Simulation summary

Task: estimate the HSE06 hybrid DFT result for Si2N3H (space group Cmc21).
Answer: computed band gap 6.6 eV

Task: estimate the r2SCAN meta-GGA result for Cu2GeTeS2 (space group Cc).
Answer: magnetic moment 0.0 μB per atom

Task: estimate the r2SCAN meta-GGA result for Ga2 Os1(001) surface (space group Fddd).
Answer: surface energy 2.0 J/m²

Q: What does r2SCAN meta-GGA give for a (21-30)-oriented surface of gallium mononitride (GaN)?
A: The surface energy is 2.0 J/m².

Task: estimate the r²SCAN+rVV10 result for Ag2 B1 In1 Se4 (space group I-4).
Answer: magnetic moment 0.0 μB per atom

Q: What does r²SCAN+rVV10 give for strontium hydride iodide (SrHI) (space group P4/nmm)?
A: The density is 4.61 g/cm³, the energy above competing phases is -45 meV/atom and the cohesive energy is 3.30 eV/atom.
Experimentally, it has a density of 4.43 g/cm³ (PbClF type, 298 K).

Q: What does r²SCANh give for B1 baria?
A: The formation energy is -2.8 eV per atom.
As measured, it has a formation enthalpy of -553.5 kJ/mol, or -2.868 eV/atom.

Q: What does r2SCAN meta-GGA give for Mn3Pd7 (space group C2/m)?
A: The magnetic moment is 0.0 μB per atom.

Task: estimate the r²SCAN+rVV10 result for α-diarsenic triselenide.
Answer: shear modulus 13 GPa and Young's modulus 33 GPa
In the lab, As2Se3 (amorphous) shows a shear modulus of 7 GPa. In the lab, As2Se3 (amorphous, glass) shows a Young's modulus of 18.3 GPa.

Q: What does r²SCAN+rVV10 give for RbSc2F7 (space group Cmmm)?
A: The shear modulus is 44 GPa and the Young's modulus is 113 GPa.

Task: estimate the HSE06 hybrid DFT result for N2 Sr1 Zn2 (space group P-3m1).
Answer: magnetic moment 0.0 μB per atom

Q: What does derived from diffusion Monte Carlo on cohesion (with LDA's fixed nodes) and from the RPA on formation and cohesion (on r²SCAN's orbitals) give for beryllium selenate (BeSeO4) (space group I-4)?
A: The shortfall of the RPA's cohesive energy is 0.23 eV per atom.